Compound & Symmetry & Case & Functional & Remark & Result \\
\hline
MgSiO$_{3}$ with an amorphous structure & - & reaction Si-O + H2 → Si-H + H-O of one molecule with one Si-O bond, one site chosen for a low-lying TS, bond length 1.56 Å, attacked Si neighbors: 4 O, leaving O neighbors: 1 Si + 1 Mg, Si–O–Mg angle: 144° & r2SCAN+rVV10 & a learned potential made the glass; the attacked bond doesn't fully break & zero-point vibrational energy (ZPVE) correction to the saddle-point energy relative to the free molecule and the gas-free glass 0.10 eV; zero-point vibrational energy correction to the reaction energy (isolated molecule and bare glass as reactants) 0.25 eV \\
gallium arsenide & No. 216 & As on Ga's site at the Ga core of the perfect 60° dislocation, Burgers vector 1/2⟨110⟩, line along ⟨110⟩, glide plane (111), core structure: glide set, with a 5/7 ring and a single period, one defect per 16.0 Å of line & dielectric-dependent r2SCAN hybrid on r2SCAN geometries & the same calculation in r2SCAN missed its lab check in Si & defect–dislocation interaction energy at E$_{F}$ = E$_{g}$/2 above the VBM, attraction counted as positive, charge 0 at the core and +1 in bulk 2.40 eV \\
α-aluminum oxide & No. 167 & carbon-yttrium pair ($\mathrm{C_{O}}$–$\mathrm{Y_{Al}}$), charge +1, spin 1/2, about C1 symmetry, nucleus: Al with 5 O at 1.86 to 1.99 Å and 1 C at 2.10 Å, 2.1 Å from the atom with the most spin & DD-PBE0 on HSE06 geometries & a lower, rearranged state exists & aluminum-27 nuclear quadrupole coupling eQV_zz/h -3.53 MHz; integrated spin magnetization in the atom's Voronoi volume 0.032 electrons \\
HfO2 & Pca21 & F on O's site next to Zr on Hf's site, charge 0, spin 1/2, on the O site with 3 Hf at a mean 2.10 Å, about C1 symmetry, nucleus: Hf with 7 O at 2.05 to 2.20 Å, 3.35 Å from the atom with the most spin & HSE & hardly checked against measurements for such a metal; the electron may be partly the host's own; the isotropic part lacks core polarization & ¹⁷⁷Hf Fermi contact hyperfine interaction -5.60 MHz; ¹⁷⁷Hf anisotropic hyperfine parameter b (A∥ = a + 2b) 0.89 MHz \\
wurtzite aluminum nitride & - & substitutional chromium impurity at the aluminum site, charge +1, spin 1, about C3v symmetry, nucleus: Al with 4 N at 1.88 to 1.93 Å, 3.11 Å from the atom with the most spin, mean of 3 alike & PBEsol on HSE06 geometries & the isotropic part lacks core polarization & a$_{iso}$(²⁷Al) 6.27 MHz; b(²⁷Al) = (A$_{∥}$ − A$_{iso}$)/2 0.93 MHz \\
bare Ge(100), with buckled dimers (p(2×2)) & - & Si atom (bonded to H and 3 N) of intact adsorbed SiH(NMe2)3, coverage 0.78 per nm² & r2SCAN ΔSCF on r2SCAN+rVV10 geometries & its lab check passed, but had no case like this & BE(Si 2p3/2) relative to E$_{vac}$ of the surface prior to adsorption (single-line experimental calibration) 107.44 eV \\
a-SiO$_{2}$ with free OH at 1.4 per nm² & - & reaction Si* + GeCl4(g) → [1 Ge in Si's place]* + SiCl4(g) at a top Si atom (originally bonded to 4 O), 1.45 nm² supercell & rev-vdW-DF2//r2SCAN+rVV10 & not checked against measurements; one patch of a glass that a learned potential made; the site is in a strained three-membered ring; the surface is metastable, as it has a lower form & ΔE of the conversion reaction 1.69 eV \\
H atom in an interstitial position near the boundary between orthorhombic Hf$_{0.5}$Zr$_{0.5}$O$_{2}$(100) and amorphous Al$_{2}$O$_{3}$ & - & distance to interface 1 = 0.1 Å, in a-Al$_{2}$O$_{3}$, CN(O) = 1 at q = +1, CN(Al) = 2 at q = -1 & HSE & one site in one model; the H stays a proton, with its electrons on the stack's own atoms & integrated spin density in charge state 0 1 μB; shortest bond length of the H atom, to O, charge state 0 0.991 Å; IAO-based partial atomic charge on H at total charge 0 0.38 e; maximum on-site spin moment from Hirshfeld partitioning, on Zr, charge state 0 0.47 μB \\
a-InGaZnO (In:Ga:Zn = 2:3:1) & - & Ga atom (bonded to 4 O; to 5 O without the defect; 2.68 Å from the defect) at interstitial H (charge +1; as a hydroxyl; nearest metals Ga at 2.4 Å, Ga at 2.7 Å, Ga at 2.7 Å, Ga at 3.4 Å and In at 3.5 Å) & r²SCAN & such values missed their lab check; a learned potential made the glass & quadrupole interaction constant C_Q of the ⁷¹Ga nucleus 23.0 MHz; quadrupolar asymmetry parameter η$_{Q}$ 0.60 \\
amorphous SiO$_{2}$ with an orthorhombic Hf$_{0.5}$Zr$_{0.5}$O$_{2}$(100) overlayer & - & Zr atom (bonded to 6 O at 2.08 to 2.23 Å and 1 Cl at 2.52 Å; bonded to the added Cl; 1.5 Å into the orthorhombic Hf0.5Zr0.5O2 from the interface) at an O vacancy with added Cl (charge -1; 0.1 Å into the amorphous SiO2 from the interface) in a stack & HSE06 ΔSCF & atoms' shifts narrowly missed their lab check; one small model of the interface; the alloy is an ordered stand-in; includes a wider rearrangement of the stack; atoms move off their sites & Zr 3d CLS referenced to the mean line inside the orthorhombic Hf$_{0.5}$Zr$_{0.5}$O$_{2}$ without the defect -0.01 eV \\
a-InGaZnO (In:Ga:Zn = 2:1:1) & - & O atom (bonded to 3 In and 1 Zn; 3.39 Å from the defect) at an O vacancy holding two H (charge 0; as two H on metals; the missing O was bonded to 1 In, 2 Ga and 1 Zn; nearest metals Ga at 1.7 Å, Zn at 1.8 Å, In at 2.2 Å, Ga at 3.1 Å and In at 3.7 Å) & HSE06 on r2SCAN geometries & such values missed their lab check; a learned potential made the glass & ¹⁷O NMR quadrupolar coupling parameter C_Q 2.61 MHz \\
a-InGaZnO$_{4}$ with 6.9 surface OH sites per nm² & - & band of the Al-O stretch of OH bonded to Al (mixed with the Al-O stretch of O bonded to Al, Ga and Zn; the higher in wavenumber of 2 such; one mode per cell) at the reacting site after the step O-AlMe(OiPr)* + H2O → O-Al(OH)(OiPr)* + CH4 (earlier: AlMe2(OiPr) monomer binds at O-H and loses Me as CH4), 1.2 nm² surface cell & GGA-PBEsol & one small patch, and a learned potential made the glass; the product may have lower forms & average length of the stretching bonds 1.713 Å \\
ordered Sc$_{0.125}$Al$_{0.875}$N & No. 8 & substitutional platinum impurity at the aluminum site, ordered alloy, Wyckoff position 2a, coordinated by 4 N at an average distance of 1.91 Å & HSE & - & ZPL for capture of a valence-band hole (initial charge state -1) 2.74 eV; lattice relaxation energy for hole capture by the -1 charge state 1.00 eV; average phonon energy for hole capture in charge state -1 47 meV; classical energy barrier for hole capture by multiphonon emission at charge -1 0.75 eV; luminescence band maximum for radiative capture of a hole by the defect with charge -1 1.74 eV; emission linewidth at 300 K for hole capture by the -1 charge state 0.60 eV \\
polar orthorhombic (Pca21) HfO2 with La on 6.25% of the cation sites and compensating vacancies on 1.56% of the O sites & - & (001) film at -2% biaxial strain, one quasi-random Hf30La2O63 cell, uniform polarization reversal through the tetragonal structure & GGA-PBEsol & the same calculation in r2SCAN+rVV10 missed its lab check; the tetragonal structure is distorted; real films switch at far lower fields & ideal coercive field from the steepest point of the switching energy profile, forward 20.8 MV/cm; intrinsic coercive field from the maximum slope of the switching path, backward 9.3 MV/cm \\
Si DB (3 N back-bonds) with P on the Si site, Si$_{3}$N$_{4}$ on polar GaN, near-interface & - & 5.1 Å from the N-face GaN (000$\bar{1}$) interface (interface 2) into the amorphous Si$_{3}$N$_{4}$ & HSE & one site in one model; the defect moves or rebonds away from this site & integrated spin density in charge state +2 0.00 μB; shortest bond length of the P atom, to N, charge state +2 1.518 Å; IAO-based partial atomic charge on P at total charge +2 1.68 e \\
ditungsten nitride & No. 141 & free-standing 0.79 nm thick (001) film, 12-atomic-layer film, top and bottom W-terminated, cut placed 0.14 Å above the next N layer, 300 K, current along whichever in-plane ⟨100⟩ axis conducts more & PBEsol + non-self-consistent spin-orbit coupling on rescaled r2SCAN geometries & not checked against measurements & ballistic conductance per unit width for a Fermi level shift of -0.2 eV 7.41 G₀/nm; ballistic conductance per unit width for a Fermi level shift of -0.1 eV 7.84 G₀/nm; ballistic conductance per unit width for a Fermi level shift of +0.1 eV 7.15 G₀/nm; ballistic conductance per unit width for a Fermi level shift of +0.2 eV 6.39 G₀/nm \\